Calculated properties

Crystal  Space group  Case  Functional  Result
PdCs2As2  #63  T = 300 K  r2SCAN+rVV10  lattice thermal conductivity along the a axis 0.63 W/(m K); lattice thermal conductivity along the b axis 0.47 W/(m K); c-axis phonon thermal conductivity k_ph 1.0 W/(m K)
BaGe4O9  #150  T = 600 K  DFT-r2SCAN  grain-interior phonon thermal conductivity parallel to a at 100 nm grain size 1.3 W/(m K); phonon thermal conductivity in the b direction inside one 100 nm grain 1.3 W/(m K); c-axis lattice thermal conductivity of a single 100 nm grain 3.0 W/(m K)
Pd2BaSe4  #11  electrons  HSE06 + spin-orbit coupling  thermopower at 600 K for a doping level of 1e+18 cm⁻³ -533 μV/K; thermopower at 600 K for a doping level of 1e+19 cm⁻³ -336 μV/K; thermopower at 600 K for a doping level of 1e+20 cm⁻³ -152 μV/K; thermopower at 600 K for a doping level of 1e+21 cm⁻³ -33 μV/K
PN2H  #19  -  DFT-r2SCAN  static ε_r 6.4
CuCsO2  #63  T = 300 K  DFT-r2SCAN  median phonon mean free path for heat conduction 8.0 nm; median group speed of heat-conducting phonon modes 4.2 km s⁻¹; median lifetime of heat-carrying phonons 1.7 ps
LaYCu2O2Se2  P4mm  -  DFT-r2SCAN  maximum phonon frequency 571 cm⁻¹; highest long-wavelength LO phonon frequency ω_LO 559 cm⁻¹; average phonon frequency 195 cm⁻¹; Debye temperature from the first moment of the phonon density of states 375 K; largest frequency gap in the phonon band structure 65 cm⁻¹; ZPE 36.4 meV atom⁻¹
ZnCdS2  #26  -  DFT-HSE06  ε_inf 5.13; refractive index 2.26; optical anisotropy Δn 0.034; reflectivity below the band gap 0.150; electronic polarizability 12.3 Å³ per formula unit
MnRb2O3  #63  -  r2SCAN+U  √⟨u_a²⟩ of O at 298 K 0.132 Å; rms vibrational amplitude of O in the b direction at 298 K 0.120 Å; rms displacement of O along c at 298 K 0.107 Å
Pt8In2As  P4/mmm  -  DFT-r2SCAN  rate of change of the top mode's frequency with pressure 3.0 cm-1/GPa; Grüneisen parameter γ_i of the highest-wavenumber mode 2.80; lowest Grüneisen parameter among modes from 50 cm-1 upward 2.4; elastic bulk modulus 213 GPa
ZrPdSi  Pnma  -  DFT-r2SCAN  first moment of the normalized zirconium partial phonon density of states 173 cm⁻¹; first moment of the normalized palladium partial phonon density of states 145 cm⁻¹; first moment of the normalized silicon partial phonon density of states 318 cm⁻¹
willemite-type Zn2GeO4  -  -  DFT-r2SCAN  mean Zn on-site force constant 188 N/m; mean Ge on-site force constant 586 N/m; mean O on-site force constant 264 N/m
Ba3Zn3(TeO6)(PO4)2  P321  -  DFT-r2SCAN  static ε_r 11.9
Ba2NF  #166  -  DFT-r2SCAN  first moment of the normalized barium partial phonon density of states 90 cm⁻¹; first moment of the normalized nitrogen partial phonon density of states 247 cm⁻¹; first moment of the normalized fluorine partial phonon density of states 138 cm⁻¹
epsilon1-Cu3Ge  Pmmn  -  DFT-r2SCAN  mean Cu on-site force constant 85 N/m; mean Ge on-site force constant 111 N/m
SrGeV2O8  #15  -  DFT-r2SCAN  vibrational free energy F_vib at T = 50 K 75 meV atom⁻¹; vibrational free energy F_vib at T = 100 K 74 meV atom⁻¹; vibrational free energy F_vib at T = 200 K 65 meV atom⁻¹; vibrational free energy F_vib at T = 298 K 49 meV atom⁻¹; vibrational free energy F_vib at T = 600 K -34 meV atom⁻¹; vibrational free energy F_vib at T = 1000 K -198 meV atom⁻¹
IrCaBa3O6  #167  -  DFT-r2SCAN  energy above hull (E_hull) 0.0 meV atom⁻¹; cohesive energy (E_coh) 5.46 eV atom⁻¹; crystallographic density D_x 6.90 g/cm^3; formation energy with SOC -2.527 eV atom⁻¹